First-principles data

When Hg on Si's site in zinc-blende SiGe (space group F-43m) (an ordered alloy, net spin 3 μB at charge +1 and 2 μB at charge 0) is calculated with HISS (remark: the spin is unsure), the ΔQ (+1/0) is 2.14 amu^½ Å and the max. atomic displacement, +1/0 is 0.09 Å.